DFT results

Within r2SCAN+rVV10, initially clean m-ZrO₂(001) with 16.8 HF/nm² adsorbed (rearranged structure) (1.07 nm² supercell) (remark: a rebuilt layer, which a real surface needn't reach; from a provisional projection) is found to have a mean pre-modification ICOHP of the unbroken back bonds to Zr for a lifted surface O atom that binds 2 added H of -6.34 eV and an average ICOHP of the intact O–Zr back bonds after modification for a lifted surface O atom bonded to 2 added H of -3.19 eV.